First-principles data

Crystal	Space group	Case	Method	Remark	Result
2×1-reconstructed Ge(001), otherwise H-terminated	-	reaction SiH2Cl2(g) → SiH2Cl* + Cl* (dissociative adsorption; SiH2Cl goes to the Ge atom and Cl to the Sn atom) at neighbouring atoms of two dimers in one row (bare Ge and bare Sn), 2.56 nm² surface cell	r2SCAN+rVV10	this method missed its lab check on barriers	forward reaction barrier from the adsorbed state 0.50 eV; energy of the transition state above the separated reactants -0.01 eV; backward reaction barrier 1.66 eV; ΔE‡_overall, largest rise from any state to a subsequent one 0.50 eV
cubic rocksalt (B1) AlN with indium and lanthanum substituting 4.17% and 4.17% of the cations, respectively	-	zero external stress, random alloy modelled by one Al₄₄In₂La₂N₄₈ SQS	PBEsol	the same calculation in HSE06 missed its lab check	calculated bandgap energy (counting any defect levels) 3.52 eV
a shorted capacitor of polar (Pca21) ZrO2 (111) between Ru(0001) electrodes	-	6 cation planes thick, hcp Ru strained to fit the film, abrupt single-domain model, polarization counted from cubic fluorite, with 1/2 H added for each outermost cation at its top interface, polarized toward the top interface	r2SCAN+rVV10	not checked against measurements	polarisation perpendicular to the film for its central atomic structure at E = 0, relative to Fm-3m fluorite 34.6 μC/cm2; electric displacement field at the center of the film 34.9 μC/cm2; out-of-plane strain ε_zz in the middle of the film (vs. bulk at the same in-plane lattice constants) -0.1 %; average out-of-plane polar cation–anion displacement in the bulk 0.17 angstrom
amorphous ternary oxide containing indium and gallium in a mole ratio of 1 to 5	-	O atom (neighbours Ga at 1.87 Å (which has 4 O), Ga at 1.88 Å (4 O), Ga at 1.97 Å (4 O); 1.99 Å from the defect) at an O vacancy (charge +2; the missing O was bonded to 1 In and 2 Ga; nearest metals Ga at 2.1 Å, Ga at 2.3 Å, In at 2.4 Å, Ga at 3.1 Å and Ga at 3.2 Å)	LAK ΔSCF on r2SCAN geometries	not checked against measurements; a learned potential made the glass; includes a lasting rearrangement of the glass; without the cell's charged background, about 0.2 eV higher per unit of positive charge	O 1s XPS binding energy shift vs. the mean over O atoms in the defect-free film 0.57 eV
bare AlN(10-10)	-	ordered monolayer of the phosphonic acid C11H23O3P (R-PO(OH)2 → RPO3H* + H*, R = undec-10-enyl, H* on a surface anion), 3.24 molecules per nm², 1 per cell	rev-vdW-DF2	protons moved, so the layer isn't quite the equation's product	gauche defect count of the molecular tails 0 per cell; average number of molecule–surface bonds 2 per molecule; mean bonding distance between oxygen in the molecule and aluminum in the surface 1.75 angstrom
reaction Rh(C2H4)2(acac)* → Rh(CH3C(O)CHC(CH2)O)(C2H4)2* + H* on Rh(211) precovered with 7.9 O per nm²	-	1.78 nm² cell, acac: acetylacetonate	optB88-vdW//rev-vdW-DF2	the same calculation in rev-vdW-DF2 missed its lab check on clean surfaces' barriers; the surface itself rearranges	E_a from the adsorbed reactant 1.67 eV
the gas-phase ligand exchange NbF5 + Ga(CH3)3 → Nb(CH3)F4 + Ga(CH3)2F	-	-	collision-limit rate theory on CCSD(T)//ωB97X-D3(BJ)	not checked against measurements; no saddle was found, and the real rate may be far lower	upper bound on log10 k_HPL at 100 °C (k in cm³/molecule/s) -12.6; upper bound on log10 k_HPL at 200 °C (k in cm³/molecule/s) -11.7; upper bound on log10 k_HPL at 300 °C (k in cm³/molecule/s) -11.1; upper bound on log10 k_HPL at 400 °C (k in cm³/molecule/s) -10.7
CaF₂ surface with (111) orientation	-	ligand transfer F* + TiCl4 → Cl* + TiFCl3, which hands Cl to a top Ca atom (originally bonded to 7 F), 1.52 nm² surface cell	r2SCAN+rVV10	not checked against measurements	E_ads before reaction (negative = bound) -1.15 eV; reaction energy from the separated reactants to the separated products -0.40 eV; ΔE from separated reactants to adsorbed products, prior to desorption -1.55 eV; product desorption energy 1.14 eV
amorphous ternary oxide containing gallium and zinc in a mole ratio of 1 to 1	-	Ga atom (bonded to 4 O; 3.40 Å from the defect) at an O vacancy with one H 2.8 Å away (charge -1; as H on metal; the missing O was bonded to 2 Ga and 1 Zn; the metals nearest to the vacant site are Ga at 1.5 Å, Zn at 1.9 Å, Ga at 2.1 Å, Zn at 3.3 Å and Ga at 3.4 Å)	r2SCAN	not checked against measurements; a learned potential made the glass; metals trap two of the electrons; without the cell's charged background, about 0.2 eV higher per unit of positive charge; with the core hole its sign may differ	initial-state contribution to the Ga 1s binding energy shift from the average over Ga atoms in the defect-free film -0.10 eV; defect-induced initial-state shift in the Ga 1s binding energy of the same atom -0.29 eV
HF₂⁻ attack on a WO₂(OH)-OWO₂OH cluster representing WO₃ with W–O bond rupture in aqueous medium	-	plus 6 explicit H2O, etchant conc. 1 M, route beginning with attachment of the incoming group to the metal	PBE0-D3(BJ)/SMD//B3LYP-D4	this method missed its lab check; includes the metal's uptake of water; the metal may hold too few waters; forms with a further bridge, which can be much lower, were left out	G_rel of the reactant complex (RC) at 25 °C, with the infinitely separated reactants set to zero -58.2 kJ/mol; ΔG‡(TS1) vs. separated reactants (W–F formation + H transfer, 25 °C) -42.0 kJ/mol; free-energy difference at 25 °C (first intermediate, with the bond intact and a non-water entering group attached to the metal, minus separated reactants) -69.9 kJ/mol; Gibbs free energy ΔG at 25 °C of the second transition state, in which the W–F bond forms and hydrogen is transferred, referenced to infinitely separated reactants -52.5 kJ/mol; Gibbs energy of the 2nd intermediate with respect to the infinitely separated reactants at 25 °C (bond retained, new group other than water coordinated to the metal) -88.7 kJ/mol; ΔG‡ for W-O bond cleavage via TS3 measured from the separated reactants at 25 °C -32.3 kJ/mol
α-Al2O3	R-3c	C on Al's site next to Ga on Al's site, charge +3, spin 1, about C1 symmetry, nucleus: C with 3 O at 1.29 to 1.30 Å, part of the defect, 2.85 Å from the atom with the most spin	HSE06	-	smallest-magnitude principal value of the ¹³C hyperfine tensor -0.39 MHz; ¹³C hyperfine principal value A_2 (intermediate in magnitude) -0.85 MHz; A(¹³C) principal value (largest in magnitude) 1.01 MHz; core-polarization contribution to the ¹³C isotropic hyperfine coupling constant -0.12 MHz
Ti at an Zr site in a-ZrB₂	-	arithmetic mean over sites	RPBE on r2SCAN geometries	not checked against measurements; a learned potential made the glass; sites were chosen for an easy hop of the host's atom	solute–vacancy binding energy for an adjacent Zr vacancy (positive = attraction) -0.10 eV; hopping barrier to a neighbouring vacant Zr site 1.33 eV; Q − Q_self for the vacancy hop, with Zr as the self-diffusing atom (barrier difference less binding) 0.10 eV
non-crystalline ZrF₄	-	top Zr atom (originally bonded to 6 F) carrying 3 C2H5 (the surface has 3 F fewer), 1.39 nm² surface cell	r2SCAN+rVV10	one site of one small amorphous model	atomic charge of Zr from Bader analysis 2.41 e; total net charge on the ligands (Bader) -1.26 e; outward atomic displacement of Zr 0.35 angstrom; length of the shortest bond between Zr and a surface atom 2.11 angstrom; number of bonds anchoring the zirconium atom to the surface that remain 4
(CH₃)₃CNH₂* → CH₃C(CH₂)(CH₃)NH₂* + H* on Mo(110) precovered with 3.6 N(CH₃)₂/nm²	-	surface cell area 1.12 nm²	harmonic transition-state theory on optB88-vdW//rev-vdW-DF2	the same calculation in rev-vdW-DF2 missed its lab check on clean surfaces' barriers; the layer rearranges into a higher form than its reference, and a lower one may exist; may be too fast, as any rise to the separated fragments isn't counted	log10 k_f(200 °C) in s⁻¹ 4.6; log10 k_f(300 °C) in s⁻¹ 6.0; log10 k_f(400 °C) in s⁻¹ 6.9; log10 of the unblocked reaction probability per gas-surface encounter at 300 °C (no blocking by the layer) -9.3
intermediate in the aqueous cleavage of the Si-C bond of Si(OH)2F-CH3 (a cluster model of a low-k organosilicate) by water (helped by NH3)	-	3 further explicit waters, etchant at 1 mol/L, associative path; at this point: adduct	B3LYP-D4/C-PCM	-	Si-C bond distance (bond to the leaving group) 1.875 angstrom
ordered Mg₀.₇₅Cd₀.₂₅Te	P4̄3m	selenium-for-tellurium substitution, ordered phase of the alloy, optimal growth conditions for incorporation, chemical potentials of -0.98 eV (Se) and -0.09 eV (Te) relative to their elemental references	r2SCAN+rVV10 with HSE06 band edges	not checked against measurements	formation energy in the +2 charge state with the Fermi level at the valence band maximum 1.17 eV; formation energy in the 0 charge state with the Fermi level at the valence band maximum 0.27 eV; E_form (E_F at midgap) 0.27 eV
clean NiAl(110) surface	-	ordered monolayer of the carboxylic acid C3H6O2 (R-COOH → RCOO* + ½ H2, R = ethyl)	BEEF-vdW on rev-vdW-DF2 geometries	not checked against measurements; a small difference, which magnifies errors	incremental reaction energy per added molecule (3.46 → 4.33 nm⁻², negative if exothermic) -1.6 eV
the first transition state in the aqueous cleavage of the Si-N bond of Si(NH2)3-NH2 (a cluster model of silicon nitride) by H3PO4	-	1 further explicit water, etchant at 1 mol/L, associative path; at this point: Si-O forms and H transfer	B3LYP-D4/C-PCM	-	Si-N bond distance (bond to the leaving group) 1.863 angstrom; imaginary frequency (absolute value) 51 cm⁻¹; bond-forming Si–O distance 3.040 angstrom; entering group–reaction centre–leaving group angle 166 deg
second transition state in the aqueous oxidation of the Si-H bond of Si(SiH3)(OH)2-H (a cluster model of silicon) by peracetic acid with HF	-	3 further explicit waters, etchant at 1 mol/L, its parts already together, multistep oxidation; at this point: H-O forms, Si-H breaks, O-O breaks and 4 H transfers	B3LYP-D4/C-PCM	-	Si-H bond distance (bond to the leaving group) 1.583 angstrom; imaginary frequency (absolute value) 583 cm⁻¹
amorphous ternary oxide containing indium and gallium in a mole ratio of 3 to 1	-	O atom (bonded to 2 In and 1 Ga; 3.57 Å from the defect) at an O vacancy (charge +2; the missing O was bonded to 3 In and 1 Ga; nearest metals In at 1.9 Å, In at 2.2 Å, Ga at 2.4 Å, In at 2.6 Å and In at 3.3 Å)	HSE06 on r2SCAN geometries	such values missed their lab check; a learned potential made the glass	C_Q(¹⁷O) 4.15 MHz
alpha-quartz silica	P3₂21	carbon-lithium pair (C_{O}–Liᵢ), total magnetic moment 2 μB for q = +1 and 1 μB for q = 0, metastable configuration at q = +1	HISS	the pair isn't bound at some charges; this method missed its lab check	(+/0) defect level above the top of the valence band 2.44 eV; (+/0) defect level below the bottom of the conduction band 6.54 eV
reaction AlH(CH₃)₂* → AlH(CH₃)* + CH₃* on Al/Rh-terminated RhAl(110) precovered with 5.9 Cl per nm²	-	surface cell area 1.01 nm²	rev-vdW-DF2	this method missed its lab check on clean surfaces' barriers; a bond is so stretched that an adsorbate may be little more than its pieces; the layer rearranges into a higher form than its reference, and a lower one may exist; it may split as it lands; no saddle, and the path may rise further	energy barrier of the proposed pathway from the adsorbed reactant 0.37 eV
the second intermediate in the aqueous cleavage of the Si-N bond of Si(NHSiH3)2F-NHSiH3 (a cluster model of silicon nitride) by acid hydrolysis with H3O⁺	-	3 further explicit waters, etchant at 1 mol/L, associative path; at this point: adduct	ωB97M-V/SMD//B3LYP-D4	-	Wiberg index of the scissile Si–N bond to the leaving group 0.51; q_IAO(leaving N) -0.94 e; Wiberg bond order (WBO) of the new silicon–oxygen bond 0.45
cubic zinc-blende GaN with 8.33% of the cations substituted by Be and 8.33% by Si	-	zero external stress, random alloy modelled by one Ga₄₀Be₄Si₄N₄₈ SQS	r2SCAN	not checked against measurements	relative energy with respect to the wurtzite phase -9.4 meV per formula unit
N vacancy with 2 F atoms added near the interface between Si₃N₄ and the polar faces of GaN	-	interface 2 between GaN (N face, (0001̄)) and amorphous Si₃N₄, 1.4 Å into the Si₃N₄	HSE06	one site in one model; not checked against measurements	binding energy against dissociation into 2 free F atoms (positive = bound), with charge +1 conserved 9.12 eV; binding energy against dissociation into 2 free F atoms (positive = bound), with charge 0 conserved 9.30 eV; binding energy against dissociation into 2 free F atoms (positive = bound), with charge -1 conserved 10.09 eV; E_b(2 F), free-atom reference, positive if bound, E_F at E_V(GaN) 9.72 eV; E_bind (positive = bound) referenced to 2 F atoms in vacuum, E_F = (E_VBM + E_CBM)/2 of GaN 9.12 eV; binding energy of 2 F atoms with respect to free atoms, positive for bound, Fermi level at the GaN conduction-band edge 10.09 eV
bare Ru(0001) surface	-	band of the symmetric Ru-F stretch of F bonded to three Ru (2 modes per cell) at the reacting site before the step WF4* → WF3* + F* (earlier: WF6 dissociates at its bond to F, then the fragment gives F to the face), cell area 1.0 nm²	r2SCAN+rVV10	-	bond length averaged over the stretching bonds 2.251 angstrom; interatomic force constant along the bond axis, from the Cartesian Hessian 2.1 eV/Å²
pristine Co(0001)	-	ordered monolayer of the alcohol C12H26O (R-OH → RO* + ½ H2, R = dodecyl), surface density 5.44 molecules per nm², 2 in each cell	r2SCAN+rVV10 on rev-vdW-DF2 geometries	this kind of calculation missed its lab check; such changes were mostly too negative	work function change upon coating -2.16 eV
niobium (Nb)	Im3̄m	freestanding (110) thin film (t = 0.7 nm), 3-atomic-layer slab, ordered O adsorption on the top side at a coverage of 6.4 × 10¹⁴ atoms/cm²	r2SCAN	-	relaxed interlayer distance between layers 1 and 2 from the top 2.356 angstrom; relaxed interlayer distance between layers 2 and 3 from the top 2.248 angstrom
non-crystalline In–Ga–Zn oxide with [In]:[Ga]:[Zn] = 1:3:6	-	O atom (bonded to 2 Ga and 2 Zn; 3.03 Å from the defect) at an O vacancy (charge 0; the missing O was bonded to 2 Ga and 2 Zn; nearest metals Ga at 1.5 Å, Zn at 1.6 Å, Zn at 2.3 Å, Ga at 2.7 Å and Ga at 3.5 Å)	HSE06 on r2SCAN geometries	such values missed their lab check; a learned potential made the glass	C_Q(¹⁷O) -2.58 MHz
Ta2C	P-3m1	interstitial Fe	optB86b-vdW on r2SCAN geometries	not checked against measurements	heat of solution of Fe from bulk iron 4.07 eV
diffusion of the Ti vacancy along the coherent interface of C54 TiSi2(001) with O-terminated α-quartz SiO2(0001)	-	surface meshes matched 1:1, azimuthal rotation 0.1°, epitaxial strains in SiO₂ of -2.9% and -3.4%, Miller indices for a < b < c	RPBE	the same calculation in r2SCAN missed its lab check; an idealized interface	migration activation energy E_a,m parallel to [110] 2.47 eV; migration energy barrier for the in-plane direction perpendicular to [110] 2.47 eV; excess migration barrier over bulk for the easiest direction -1.10 eV; migration barrier in the easiest direction minus the bulk's, plus the segregation energy -3.20 eV
product complex of the gas-phase ligand exchange ScCp3 + AlCl3 → ScCp2Cl + AlCpCl2	-	total electron spin 0	PBE0-D3(BJ)//ωB97X-D3(BJ)	not checked against measurements	enthalpy at 298 K with respect to the infinitely separated reactants -180.4 kJ/mol